Simulation summary

DFT-r2SCAN predicts that Co$_4$Sb$_4$TeS$_3$ (No. 1) has an energy of mixing ΔE$_{mix}$ (reference states: CoSbS and CoSbTe, both in space group P21/c) of 50.14 meV per atom.
DFT-HSE06 gives Cd substituting for Ni in 2H-BaNiO3 (P63/mmc) (1 in 6) a substitution energy of 4.1 eV.
DFT-r2SCAN gives K$_2$CeCuAgS$_4$ (No. 8) (remark: doubtful) a hole conductivity effective mass (directional harmonic mean) of 1.081 m₀.
DFT-r2SCAN gives the (001) face of BaCa$_2$Sn (No. 63) (film thickness 9.0 Å) an E$_{surf}$ of 0.6 J/m2.
DFT-HSE06 predicts that carbon substituting for nitrogen in ThCdNAs (No. 166) (site fraction 1/8) (remark: doubtful: it includes the strain energy of another functional's geometry) has a substitution energy of 3.9 eV.
MS1 predicts that the (11$\bar{2}$0) face of HgPbO$_3$ (No. 148) (film thickness 8.7 Å) has an EA of 6.3 eV.
DFT-PBEsol predicts that the (001) surface of TiTaGe (I4/mmm) (21.2 Å film) has a mean density of states in a window of roughly ±0.2 eV centred on E$_F$ of 0.690 states/eV per atom.
DFT-HSE06 gives the (001) face of TaCuGe (No. 62) (film thickness 14.7 Å) a work function of 4.2 eV.
PET-OMAD-S (machine-learned potential) predicts that gallium substituting for antimony in Pd$_5$Cu$_2$Sb (No. 69) (site fraction 1/4) has a substitution energy of -0.2 eV.
DFT-PBEsol predicts that the (11$\bar{2}$0) face of MgCd$_2$Hg$_2$Te$_5$ (No. 160) (film thickness 6.9 Å) has an EA of 3.9 eV.
DFT-PBEsol predicts that Ba$_3$Al$_2$Ge$_4$ (No. 12) has a cell volume per atom of 26 Å^3/atom.
DFT (LDA) predicts that Zr$_6$VSb$_2$ (No. 157) has a mean density of states in a window of roughly ±0.4 eV centred on E$_F$ of 0.905 states/eV per atom.
PET-OMAD-S (machine-learned potential) gives the (100) face of BaPd$_2$GaSb (No. 129) (film thickness 6.9 Å) an E$_{surf}$ of 0.7 J/m2.
DFT-PBEsol predicts that the (10$\bar{1}$0) face of Ta$_2$AgAl$_3$ (No. 194) (film thickness 9.0 Å) has a calculated VBM–CBM gap of 0.0 eV.
r2SCAN+SOC predicts that the (10-10) surface of Mg2Ge (P-62m) (18.5 Å film) has a mean density of states in a window of roughly ±0.2 eV centred on E$_F$ of 0.172 states/eV per atom.
PET-OMat-S (machine-learned potential) predicts that a neutral Se vacancy (site 3 of 3) in Ga2SeS (Cm) (36-atom cell, from the pure elements) (remark: doubtful: it includes the strain energy of another functional's geometry) has a defect formation enthalpy ΔH$_f$ of 2.1 eV.
DFT-PBEsol gives W3MoC4 (P-6m2) a mean density of states in a window of roughly ±0.2 eV centred on E$_F$ of 0.163 states/eV per atom, an arithmetic mean of the Voigt and Reuss shear moduli of 287.4 GPa, a Young's modulus (Voigt–Reuss–Hill average) of 695.7 GPa, a C$_{11}$ of 717.9 GPa, a C$_{12}$ of 234.6 GPa and a C$_{13}$ of 188.6 GPa.
DFT-HSE06 predicts that mercury substituting for sodium (site 2 of 2) in Na$_2$YInI$_6$ (No. 146) (site fraction 1/6) has an a-axis length of 8.106 Å, a lattice parameter c of 22.37 Å, an average distance from the dopant site to its 6 nearest neighbors of 3.364 Å and a relative change in volume per atom of 0.545 %.
DFT-PBEsol gives a neutral magnesium-on-iridium antisite defect in Mg$_3$La$_3$Ir$_2$Au (No. 157) (27-atom host supercell) a mean density of states in a window of roughly ±0.4 eV centred on E$_F$ of 0.692 states/eV per atom.
MACE-MPA-0 (machine-learned potential) predicts that aluminum substituting for germanium in VMo$_4$GeSi$_2$ (No. 15) (site fraction 1/4) has a substitution energy of -0.5 eV.
DFT-PBEsol predicts that the (11$\bar{2}$0) face of Au$_2$CuSn$_3$ (No. 182) (film thickness 11.1 Å) has a calculated VBM–CBM gap of 0.0 eV.
DFT-PBEsol gives Ir$_3$RhSi$_4$ (No. 6) a mean density of states in a window of roughly ±0.4 eV centred on E$_F$ of 0.350 states/eV per atom.
DFT-HSE06 predicts that the (110) surface of Ti2WRh (P4/mmm) (6.6 Å film) (remark: doubtful: it includes the strain energy of another functional's geometry) has an E$_{surf}$ of 2.8 J/m2.
DFT-HSE06 predicts that CsRb$_4$Br$_5$ (No. 139) has a calculated E$_g$ (direct) of 5.352 eV.
DFT-r2SCAN predicts that a neutral Ga vacancy (site 2 of 3) in Ba2PtZn3Ga4 (P-4m2) (30-atom cell) has a mean outward relaxation of the nearest neighbours around the defect of 0.047 Å and a maximum host-atom displacement Δr$_{max}$ of 0.298 Å.
DFT-r2SCAN predicts that the (001) face of scheelite-type UGeO$_4$ (film thickness 5.5 Å) (remark: doubtful: the cell isn't fully relaxed) has an E$_{vac}$ − E$_{VBM}$ of 4.8 eV.
EAM (force field) predicts that the (110) face of Ta$_3$W$_2$Mo (No. 123) (film thickness 6.8 Å) has an E$_{surf}$ of 2.2 J/m2.
DFT-r2SCAN gives arsenic substituting for oxygen (4-fold site) in Sr$_2$SnO$_4$ (No. 64) (site fraction 1/16) an a-axis length of 5.967 Å, a cell length b of 12.40 Å, a lattice parameter c of 5.998 Å, an average distance from the dopant site to its 2 nearest neighbors of 2.641 Å and a relative change in volume per atom of 6.571 %.
DFT-HSE06 predicts that InNbO$_4$ (No. 15) has a mean In–neighbor distance (8 nearest neighbors) of 2.338 Å.
DFT-HSE06 gives bismuth substituting for manganese in MnIn$_2$S$_2$Se$_2$ (No. 8) (site fraction 1/4) a mean density of states in a window of roughly ±0.4 eV centred on E$_F$ of 0.141 states/eV per atom, a DOS spin polarization near E$_F$ of -2.94 %, a total spin magnetic moment of the cell of 4.95 μ_B and a largest local magnetic moment (spin contribution) of 4.441 μ_B.
r2SCAN0 gives sulfur substituting for oxygen (site 3 of 3) in La$_3$BiO$_3$ (No. 12) (x_S = 16.7%) a calculated largest E$_g$ near the Fermi energy of 1.667 eV and a calculated occupied-unoccupied gap of 1.667 eV.
DFT-r2SCAN predicts that the (010) face of SnGe$_4$Si (No. 8) (H-terminated 4.1 Å slab) has a calculated E$_g$ (direct) of 2.240 eV.